Relaxed structures from a DFT study of the reaction AlCl3(g) → AlCl2* + Cl* (dissociative adsorption; AlCl2 goes to the N atom and Cl to the Al atom) at two top atoms that face each other across a trough (bare Al and bare N) on clean AlN(10-10)

They can include metastable forms, forms that only their symmetry keeps from distorting, and reference structures, such as a clean host or a free molecule. Many lattices were held, and may come from another functional. Learned potentials proposed many of the starting structures, and made any amorphous part.

A slab (49 Al, 3 Cl, 16 H and 48 N atoms), relaxed in r2SCAN+rVV10 with the first 48 atoms held:
116
Lattice="12.4152 0 0 0 9.9456 0 0 0 25" pbc="T T F"
H 0 4.48 6
H 3.104 4.48 6
H 6.208 4.48 6
H 9.311 4.48 6
H 0 9.453 6
H 3.104 9.453 6
H 6.208 9.453 6
H 9.311 9.453 6
H 0 2.213 6.542
H 3.104 2.213 6.542
H 6.208 2.213 6.542
H 9.311 2.213 6.542
H 0 7.186 6.542
H 3.104 7.186 6.542
H 6.208 7.186 6.542
H 9.311 7.186 6.542
Al 0 0 7.501
Al 3.104 0 7.501
Al 6.208 0 7.501
Al 9.311 0 7.501
N 0 1.898 7.501
N 3.104 1.898 7.501
N 6.208 1.898 7.501
N 9.311 1.898 7.501
Al 0 4.973 7.501
Al 3.104 4.973 7.501
Al 6.208 4.973 7.501
Al 9.311 4.973 7.501
N 0 6.871 7.501
N 3.104 6.871 7.501
N 6.208 6.871 7.501
N 9.311 6.871 7.501
Al 1.552 2.486 8.397
Al 4.656 2.486 8.397
Al 7.76 2.486 8.397
Al 10.863 2.486 8.397
N 1.552 4.385 8.397
N 4.656 4.385 8.397
N 7.76 4.385 8.397
N 10.863 4.385 8.397
Al 1.552 7.459 8.397
Al 4.656 7.459 8.397
Al 7.76 7.459 8.397
Al 10.863 7.459 8.397
N 1.552 9.357 8.397
N 4.656 9.357 8.397
N 7.76 9.357 8.397
N 10.863 9.357 8.397
N 1.562 1.879 10.195
N 4.652 1.877 10.16
N 7.76 1.868 10.172
N 10.865 1.876 10.211
Al 1.543 4.932 10.188
Al 4.663 4.936 10.183
Al 7.766 4.933 10.196
Al 10.861 4.928 10.202
N 1.537 6.842 10.163
N 4.66 6.843 10.16
N 7.763 6.853 10.18
N 10.87 6.852 10.188
Al 1.532 9.926 10.165
Al 4.681 9.93 10.159
Al 7.75 9.912 10.218
Al 10.859 9.913 10.216
Al 6.207 2.487 11.049
Al 3.097 7.416 11.001
Al 6.203 7.444 11.038
N 3.111 9.312 10.988
Al 0.012 2.481 11.087
Al 3.132 2.514 11.063
Al 9.283 2.469 11.107
N 0.003 4.367 11.094
N 3.102 4.379 11.055
N 6.208 4.376 11.061
N 9.314 4.357 11.083
Al 0.009 7.446 11.065
Al 9.313 7.456 11.056
N 0.023 9.339 11.123
N 6.167 9.325 11.131
N 9.306 9.344 11.118
Al 3.112 0.019 12.677
N 6.184 1.837 12.787
N 3.095 6.815 12.794
N 3.166 1.872 12.893
Al 3.114 4.904 12.909
Al 6.209 4.919 12.925
N 0.022 6.835 12.913
N 6.191 6.845 12.866
N 9.317 6.816 12.879
N 0.041 1.846 12.95
N 9.262 1.855 12.973
Al 0.008 4.91 12.963
Al 9.299 4.897 12.952
Al 0.011 9.9 12.981
Al 6.187 9.924 12.999
Al 9.291 9.904 13.011
Al 4.621 7.461 13.52
Al 7.757 7.532 13.528
Al 10.861 7.549 13.533
Al 1.614 2.59 13.639
Al 10.853 2.579 13.561
Al 1.595 7.445 13.623
Al 4.765 2.601 13.734
Al 7.641 2.562 13.736
N 10.868 4.337 13.718
N 1.572 4.359 13.719
N 4.653 4.386 13.685
N 7.746 4.352 13.691
N 1.67 9.302 13.716
N 10.881 9.302 13.749
N 7.721 9.28 13.75
N 4.473 9.278 13.865
Al 2.969 9.455 15.058
Cl 6.165 2.108 15.634
Cl 2.6 7.459 15.963
Cl 2.559 1.351 16.103

A slab (49 Al, 3 Cl, 16 H and 48 N atoms), relaxed in r2SCAN+rVV10 with the first 48 atoms held:
116
Lattice="12.4152 0 0 0 9.9456 0 0 0 25" pbc="T T F"
H 0 4.48 6
H 3.104 4.48 6
H 6.208 4.48 6
H 9.311 4.48 6
H 0 9.453 6
H 3.104 9.453 6
H 6.208 9.453 6
H 9.311 9.453 6
H 0 2.213 6.542
H 3.104 2.213 6.542
H 6.208 2.213 6.542
H 9.311 2.213 6.542
H 0 7.186 6.542
H 3.104 7.186 6.542
H 6.208 7.186 6.542
H 9.311 7.186 6.542
Al 0 0 7.501
Al 3.104 0 7.501
Al 6.208 0 7.501
Al 9.311 0 7.501
N 0 1.898 7.501
N 3.104 1.898 7.501
N 6.208 1.898 7.501
N 9.311 1.898 7.501
Al 0 4.973 7.501
Al 3.104 4.973 7.501
Al 6.208 4.973 7.501
Al 9.311 4.973 7.501
N 0 6.871 7.501
N 3.104 6.871 7.501
N 6.208 6.871 7.501
N 9.311 6.871 7.501
Al 1.552 2.486 8.397
Al 4.656 2.486 8.397
Al 7.76 2.486 8.397
Al 10.863 2.486 8.397
N 1.552 4.385 8.397
N 4.656 4.385 8.397
N 7.76 4.385 8.397
N 10.863 4.385 8.397
Al 1.552 7.459 8.397
Al 4.656 7.459 8.397
Al 7.76 7.459 8.397
Al 10.863 7.459 8.397
N 1.552 9.357 8.397
N 4.656 9.357 8.397
N 7.76 9.357 8.397
N 10.863 9.357 8.397
N 1.559 1.879 10.181
N 4.649 1.879 10.181
N 7.749 1.875 10.189
N 10.873 1.875 10.188
Al 1.545 4.931 10.191
Al 4.663 4.931 10.192
Al 7.758 4.934 10.2
Al 10.864 4.935 10.2
N 1.54 6.839 10.164
N 4.668 6.838 10.164
N 7.756 6.854 10.188
N 10.867 6.854 10.187
Al 1.527 9.927 10.156
Al 4.68 9.927 10.155
Al 7.754 9.912 10.213
Al 10.868 9.912 10.213
N 3.104 9.295 10.947
Al 3.104 7.403 11.007
Al 0.018 2.485 11.081
Al 3.104 2.516 11.076
Al 6.189 2.485 11.083
Al 9.311 2.476 11.057
N -0.001 4.373 11.088
N 3.104 4.382 11.065
N 6.209 4.373 11.089
N 9.311 4.365 11.086
Al 0.011 7.448 11.06
Al 6.197 7.448 11.059
Al 9.312 7.456 11.054
N 0.026 9.338 11.12
N 6.18 9.339 11.122
N 9.311 9.341 11.107
Al 3.105 9.944 12.626
N 3.104 6.808 12.818
N 9.311 1.85 12.901
N 0.023 1.855 12.9
N 3.104 1.856 12.876
N 6.182 1.855 12.904
Al 3.104 4.893 12.938
N 0.03 6.848 12.909
N 6.179 6.848 12.907
N 9.312 6.83 12.888
Al 0.022 4.917 12.963
Al 6.185 4.916 12.963
Al 9.312 4.921 12.957
Al 0.027 9.919 12.986
Al 6.178 9.919 12.99
Al 9.311 9.897 12.989
Al 7.745 2.593 13.533
Al 10.877 2.593 13.532
Al 7.752 7.558 13.532
Al 10.871 7.558 13.534
Al 1.607 7.505 13.577
Al 4.602 7.504 13.572
Al 1.558 2.56 13.739
Al 4.647 2.562 13.742
N 1.561 4.348 13.718
N 4.646 4.349 13.718
N 7.754 4.349 13.715
N 10.87 4.349 13.715
N 1.706 9.324 13.72
N 4.498 9.321 13.726
N 7.731 9.31 13.744
N 10.89 9.311 13.744
Al 3.095 9.784 15.059
Cl 1.537 1.501 15.822
Cl 4.647 1.508 15.824
Cl 3.078 7.853 16.135

A slab (49 Al, 3 Cl, 16 H and 48 N atoms), relaxed in r2SCAN+rVV10 with the first 48 atoms held:
116
Lattice="12.4152 0 0 0 9.9456 0 0 0 25" pbc="T T F"
H 0 4.48 6
H 3.104 4.48 6
H 6.208 4.48 6
H 9.311 4.48 6
H 0 9.453 6
H 3.104 9.453 6
H 6.208 9.453 6
H 9.311 9.453 6
H 0 2.213 6.542
H 3.104 2.213 6.542
H 6.208 2.213 6.542
H 9.311 2.213 6.542
H 0 7.186 6.542
H 3.104 7.186 6.542
H 6.208 7.186 6.542
H 9.311 7.186 6.542
Al 0 0 7.501
Al 3.104 0 7.501
Al 6.208 0 7.501
Al 9.311 0 7.501
N 0 1.898 7.501
N 3.104 1.898 7.501
N 6.208 1.898 7.501
N 9.311 1.898 7.501
Al 0 4.973 7.501
Al 3.104 4.973 7.501
Al 6.208 4.973 7.501
Al 9.311 4.973 7.501
N 0 6.871 7.501
N 3.104 6.871 7.501
N 6.208 6.871 7.501
N 9.311 6.871 7.501
Al 1.552 2.486 8.397
Al 4.656 2.486 8.397
Al 7.76 2.486 8.397
Al 10.863 2.486 8.397
N 1.552 4.385 8.397
N 4.656 4.385 8.397
N 7.76 4.385 8.397
N 10.863 4.385 8.397
Al 1.552 7.459 8.397
Al 4.656 7.459 8.397
Al 7.76 7.459 8.397
Al 10.863 7.459 8.397
N 1.552 9.357 8.397
N 4.656 9.357 8.397
N 7.76 9.357 8.397
N 10.863 9.357 8.397
N 1.563 1.87 10.192
N 4.653 1.871 10.169
N 7.762 1.876 10.172
N 10.86 1.869 10.19
Al 1.554 4.936 10.197
Al 4.644 4.935 10.187
Al 7.767 4.938 10.185
Al 10.866 4.936 10.197
N 4.64 6.841 10.159
N 7.771 6.846 10.163
N 1.558 6.854 10.188
N 10.861 6.855 10.186
Al 1.561 9.906 10.218
Al 4.635 9.919 10.169
Al 7.771 9.922 10.169
Al 10.856 9.905 10.22
Al 6.197 2.509 11.026
N 6.211 4.376 11.043
Al 6.195 7.418 11.005
Al 9.304 7.453 11.05
N 6.207 9.31 10.997
Al 0.007 2.475 11.061
Al 3.124 2.477 11.089
Al 9.306 2.477 11.059
N -0.001 4.363 11.084
N 3.1 4.364 11.079
N 9.313 4.365 11.086
Al 3.119 7.446 11.077
Al 0.005 7.452 11.057
N 3.132 9.337 11.13
N 9.274 9.342 11.144
N 12.413 9.337 11.111
Al 6.186 9.933 12.718
N 6.217 1.857 12.807
N 6.199 6.819 12.781
N 0.001 1.844 12.904
N 3.144 1.84 12.922
N 9.283 1.839 12.921
Al 3.119 4.915 12.949
Al 6.189 4.923 12.902
Al 9.309 4.931 12.948
N -0.001 6.826 12.893
N 3.127 6.838 12.904
N 9.297 6.85 12.893
Al 0.005 4.916 12.956
Al 0.002 9.891 12.992
Al 3.143 9.897 13.01
Al 9.265 9.896 13.03
Al 1.577 2.58 13.539
Al 7.726 2.63 13.514
Al 10.857 2.588 13.542
Al 1.565 7.549 13.541
Al 7.705 7.487 13.52
Al 10.863 7.56 13.543
Al 4.698 2.567 13.72
N 1.557 4.335 13.708
N 4.668 4.348 13.671
N 10.857 4.343 13.711
N 7.746 4.379 13.692
Al 4.7 7.429 13.688
N 1.574 9.304 13.749
N 4.791 9.298 13.775
N 7.581 9.292 13.836
N 10.835 9.312 13.754
Al 6.11 9.463 15.228
Cl 5.162 1.699 15.76
Cl 5.37 7.203 15.812
Cl 7.254 9.57 17.035

A slab (49 Al, 3 Cl, 16 H and 48 N atoms), relaxed in r2SCAN+rVV10 with the first 48 atoms held:
116
Lattice="12.4152 0 0 0 9.9456 0 0 0 25" pbc="T T F"
H 0 4.48 6
H 3.104 4.48 6
H 6.208 4.48 6
H 9.311 4.48 6
H 0 9.453 6
H 3.104 9.453 6
H 6.208 9.453 6
H 9.311 9.453 6
H 0 2.213 6.542
H 3.104 2.213 6.542
H 6.208 2.213 6.542
H 9.311 2.213 6.542
H 0 7.186 6.542
H 3.104 7.186 6.542
H 6.208 7.186 6.542
H 9.311 7.186 6.542
Al 0 0 7.501
Al 3.104 0 7.501
Al 6.208 0 7.501
Al 9.311 0 7.501
N 0 1.898 7.501
N 3.104 1.898 7.501
N 6.208 1.898 7.501
N 9.311 1.898 7.501
Al 0 4.973 7.501
Al 3.104 4.973 7.501
Al 6.208 4.973 7.501
Al 9.311 4.973 7.501
N 0 6.871 7.501
N 3.104 6.871 7.501
N 6.208 6.871 7.501
N 9.311 6.871 7.501
Al 1.552 2.486 8.397
Al 4.656 2.486 8.397
Al 7.76 2.486 8.397
Al 10.863 2.486 8.397
N 1.552 4.385 8.397
N 4.656 4.385 8.397
N 7.76 4.385 8.397
N 10.863 4.385 8.397
Al 1.552 7.459 8.397
Al 4.656 7.459 8.397
Al 7.76 7.459 8.397
Al 10.863 7.459 8.397
N 1.552 9.357 8.397
N 4.656 9.357 8.397
N 7.76 9.357 8.397
N 10.863 9.357 8.397
N 1.553 1.876 10.174
N 4.656 1.87 10.17
N 7.754 1.876 10.183
N 10.863 1.873 10.178
Al 1.557 4.936 10.197
Al 4.655 4.945 10.18
Al 7.763 4.938 10.189
Al 10.869 4.935 10.199
N 1.557 6.843 10.177
N 4.658 6.846 10.173
N 7.747 6.847 10.188
N 10.862 6.845 10.18
Al 1.55 9.909 10.192
Al 4.655 9.909 10.192
Al 7.759 9.909 10.196
Al 10.863 9.907 10.196
Al 0.003 2.476 11.046
Al 3.112 2.466 11.045
Al 9.31 2.478 11.045
Al 0.004 7.449 11.046
Al 9.306 7.45 11.049
Al 6.193 2.463 11.06
N 0.009 4.362 11.093
N 3.124 4.356 11.092
N 6.197 4.356 11.07
N 9.313 4.364 11.084
Al 3.114 7.458 11.051
Al 6.189 7.464 11.07
N -0.001 9.335 11.083
N 3.101 9.34 11.071
N 6.207 9.344 11.082
N 9.311 9.335 11.083
N 0.002 1.847 12.88
N 9.311 1.845 12.877
N 3.099 1.856 12.85
N 6.188 1.854 12.895
Al 3.094 4.936 12.913
Al 6.251 4.938 12.865
N 0.003 6.814 12.883
N 3.116 6.82 12.855
N 6.176 6.826 12.908
N 9.305 6.818 12.885
Al 3.103 9.891 12.933
Al 0.012 4.917 12.967
Al 9.319 4.919 12.956
Al 0.002 9.888 12.954
Al 6.196 9.888 12.951
Al 9.309 9.888 12.954
Al 1.559 2.578 13.521
Al 7.754 2.574 13.514
Al 10.863 2.583 13.522
Al 1.565 7.555 13.515
Al 7.747 7.559 13.531
Al 10.864 7.558 13.522
Al 4.624 2.442 13.683
N 1.582 4.334 13.735
N 7.749 4.33 13.69
N 10.87 4.333 13.726
Al 4.622 7.558 13.69
N 1.555 9.306 13.71
N 4.646 9.337 13.71
N 7.754 9.311 13.715
N 10.863 9.309 13.719
N 4.704 4.326 13.756
Al 4.939 4.574 15.547
Cl 4.155 6.656 15.872
Cl 4.188 2.432 15.97
Cl 6.566 4.613 16.877
